Computed values

With r2SCAN, we obtain for wurtsalt ZnZrN2(10-13) surface (remark: may be polar) a specific surface energy of 1.64 J/m².